Calculated properties

According to BEEF-vdW on rev-vdW-DF2 geometries, an ordered monolayer of the alkyne C10H18 (R-C≡CH → RCC* + ½ H2, R = octyl) on bare Ir(111) (3.93 molecules per nm², 1 per cell) (remark: not checked against measurements) has a φ (uncoated substrate) of 5.72 eV.